Simulation summary

We ran HSE on ordered WTe$_{0.5}$Se$_{1.5}$ in P3m1 and found that its calculated minimum direct band gap is 1.47 eV and its calculated band gap in the presence of spin-orbit coupling is 1.17 eV. When Mg$_{10}$Sb$_2$Te$_7$ in C2 is calculated with HSE, the calculated minimum direct band gap is 2.56 eV and the calculated band gap in the presence of spin-orbit coupling is 2.42 eV. We ran HSE on Gd$_2$Si$_2$O$_7$ in Pnma and found that its calculated minimum direct band gap is 6.87 eV. When Sr$_3$Bi$_2$Si$_3$S$_{12}$ in Ia$\bar{3}$d is calculated with HSE, the calculated minimum direct band gap is 2.17 eV and the calculated band gap in the presence of spin-orbit coupling is 1.84 eV.